Calculated properties

DFT-r2SCAN run on diffusion of the interstitial C along the Σ5 (310)[001] symmetric tilt grain boundary in L12 Al3Sc (remark: not checked against measurements) finished: segregation energy relative to the same defect in bulk Al₃Sc (negative = favourable) = -0.86 eV
RPBE run on diffusion of the Al self-interstitial along the coincidence interface of Al3Sc(111) with N-terminated WC-type TaN(0001), lattices matched 1:4 by surface cells, in-plane rotation 0°, TaN lattice strained to fit by -1.6% and -1.6% (remark: the same calculation in r2SCAN missed its lab check; an idealized interface) finished: segregation energy relative to the same defect in bulk Al₃Sc (negative = favourable) = -0.57 eV
DFT-r2SCAN run on diffusion of the Al vacancy along the coincidence interface of Al3Sc(111) with N-terminated TiN(111), matched at 1:4 surface cells, rotated by 0°, TiN strained by -3.4% and -3.4% (remark: this method missed its lab check; an idealized interface) finished: segregation energy relative to the same defect in bulk Al₃Sc (negative = favourable) = -0.48 eV